A C atom (in a molecule with no bond to the surface; bonded to 3 H and O; one of 3 alike) of intact adsorbed Si(nPr)(OMe)3 on amorphous SiO$_2$ bearing 4.1 silicon-bound CH$_3$ groups per square nanometer (at a coverage of 0.69/nm²) was studied in r2SCAN on r2SCAN+rVV10 geometries (remark: one small patch, and a learned potential made the glass), where its Bader charge of C (ground state) equals 0.49 e, its Bader charge of C (with the core hole, counting its charge) equals -0.58 e, its adsorbate's gain of Bader electrons with the core hole (which overstates the charge transfer) equals 0.03 and its range of the initial-state C 1s shifts over the like atoms (highest less lowest) equals 0.47 eV.
Within r2SCAN on r2SCAN+rVV10 geometries, a C atom (bonded to O and Co, and to O of the surface) of intact adsorbed CoCp(CO)2 on hydroxylated ($\bar{1}$11) surface of monoclinic HfO$_2$ with 2.3 terminal and 2.3 bridging OH groups per nm² (at a coverage of 0.76/nm²) (remark: a bond of the surface opens) is found to have a Bader charge of C (ground state) of 1.31 e.
A C atom (in C6H5S; bonded to H and 2 C) of reacted PhSH (split into C6H5S (on Ru) and H (on Ru)) on bare (0001)-oriented ruthenium surface (at a coverage of 0.99/nm²) was studied in r2SCAN on r2SCAN+rVV10 geometries (remark: other products may be lower), where its Bader charge of C (ground state) equals -0.13 e, its Bader charge of C (with the core hole, counting its charge) equals -1.20 e and its adsorbate's gain of Bader electrons with the core hole (which overstates the charge transfer) equals 0.87.
A C atom (bonded to 2 H and C, and to 2 Mo of the surface) of intact adsorbed C2H4 on p(2×1)-O/Mo(110) (0.5 ML, threefold hollow) (at a coverage of 0.89/nm²) was studied in r2SCAN on r2SCAN+rVV10 geometries (remark: a bond of the surface opens), where its Bader charge of C (ground state) equals -0.38 e, its Bader charge of C (with the core hole, counting its charge) equals -1.23 e and its adsorbate's gain of Bader electrons with the core hole (which overstates the charge transfer) equals 0.71.